- CHCOH adsorbed on Al/Cu-terminated η2-CuAl(001) (axes b < c < a): optB88-vdW//rev-vdW-DF2 (remark: the same calculation in rev-vdW-DF2 missed its lab check on binding energies) harmonic Gibbs free energy of adsorption at 10 Pa and 200 °C -1.40 eV, harmonic Gibbs free energy of adsorption at 10 Pa and 300 °C -1.13 eV, harmonic Gibbs free energy of adsorption at 10 Pa and 400 °C -0.86 eV